First-principles data

Q: What does DFT (r2SCAN) give for C36 TaZn2?
A: The distance between nearest zinc atoms is 2.41 Å and the nearest-neighbour bond length d(Ta–Zn) is 2.90 Å.

Task: estimate the r²SCAN+rVV10 result for La2GeS (R-3m).
Answer: nearest-neighbour bond length d(La–Ge) 3.04 Å and nearest-neighbour bond length d(La–S) 3.05 Å

Q: What does r²SCAN+U give for Mn5OF11 (#1)?
A: The nearest-neighbour bond length d(Mn–O) is 1.84 Å and the nearest-neighbour bond length d(Mn–F) is 1.86 Å.

Task: estimate the DFT (r2SCAN) result for Li2Sb (#190).
Answer: nearest-neighbour bond length d(Li–Sb) 2.83 Å

Q: What does DFT (r2SCAN) give for CeDyS3 (#11)?
A: The nearest-neighbour bond length d(Dy–S) is 2.64 Å and the nearest-neighbour bond length d(Ce–S) is 2.82 Å.

Task: estimate the r²SCAN+rVV10 result for Cs2CaInSb2 (Ibam).
Answer: nearest-neighbour bond length d(In–Sb) 3.10 Å, nearest-neighbour bond length d(Ca–Sb) 3.14 Å and nearest-neighbour bond length d(Cs–Sb) 3.82 Å

Q: What does DFT (r2SCAN) give for Sr5CaAg6 (#71)?
A: The nearest-neighbour bond length d(Ca–Ag) is 3.23 Å and the nearest-neighbour bond length d(Sr–Ag) is 3.29 Å.

Q: What does r²SCAN+rVV10 give for C8H8OS2 (#2)?
A: The nearest-neighbour bond length d(C–H) is 1.09 Å, the nearest-neighbour bond length d(C–O) is 1.26 Å, the distance between nearest carbon atoms is 1.36 Å and the nearest-neighbour bond length d(C–S) is 1.71 Å.

Task: estimate the r²SCAN+rVV10 result for CuS3I (#1).
Answer: distance between nearest sulfur atoms 2.04 Å, nearest-neighbour bond length d(Cu–S) 2.23 Å and nearest-neighbour bond length d(Cu–I) 2.57 Å

Task: estimate the DFT (r2SCAN) result for Ti3Cu3C (#227).
Answer: nearest-neighbour bond length d(Ti–C) 2.12 Å and distance between nearest copper atoms 2.43 Å

Q: What does DFT (r2SCAN) give for CsSF5 (#11)?
A: The nearest-neighbour bond length d(S–F) is 1.61 Å and the nearest-neighbour bond length d(Cs–F) is 3.12 Å.

Q: What does DFT (r2SCAN) give for Ag2AuAlF6 (C2/m)?
A: The nearest-neighbour bond length d(Al–F) is 1.79 Å, the nearest-neighbour bond length d(Au–F) is 2.03 Å and the nearest-neighbour bond length d(Ag–F) is 2.31 Å.

Task: estimate the r²SCAN+rVV10 result for Ba3PdP (#14).
Answer: distance between nearest palladium atoms 2.96 Å, nearest-neighbour bond length d(Ba–Pd) 3.12 Å and nearest-neighbour bond length d(Ba–P) 3.20 Å

Q: What does DFT (r2SCAN) give for BaAu5In2 (Pnma)?
A: The nearest-neighbour bond length d(Au–In) is 2.70 Å and the nearest-neighbour bond length d(Ba–Au) is 3.42 Å.

Task: estimate the DFT (r2SCAN) result for BaLaIr4Ge4 (P4/mmm).
Answer: nearest-neighbour bond length d(Ir–Ge) 2.45 Å, nearest-neighbour bond length d(La–Ge) 3.27 Å and nearest-neighbour bond length d(Ba–Ge) 3.42 Å

Q: What does DFT (r2SCAN) give for Ca2Ag3Zn5 (P-4m2)?
A: The distance between nearest zinc atoms is 2.55 Å, the nearest-neighbour bond length d(Ag–Zn) is 2.58 Å, the distance between nearest silver atoms is 2.74 Å and the nearest-neighbour bond length d(Ca–Zn) is 3.13 Å.